Calculated properties

Crystal; Theory; Result
threefold vacancy beside Al in polar HfO2 at Δμ(O) = −2 eV; VASP (PBEsol, Makov-Payne); "depth of the first electron 1.19 eV; optical depth of the first electron 2.22 eV; correlation energy U 0.172 eV; binding energy 1.19 eV"
3-fold coordinated V_O with neighboring Ti and Nb in ZrO2 for Δμ(O) = −4 eV; DFT-HSE06; "depth of the first electron 2.41 eV; relaxation energy of the first electron 0.914 eV; optical depth of the first electron 3.33 eV; correlation energy U 0.391 eV; binding energy 0.105 eV"
four-coordinate vacancy with Zr and Sc neighbors in Y2O3 (Δμ(O) = −4 eV); our DFT code (r2SCAN, Freysoldt); "depth of the first electron 2.42 eV; relaxation energy of the first electron 1.02 eV; correlation energy U 0.814 eV; binding energy -0.175 eV"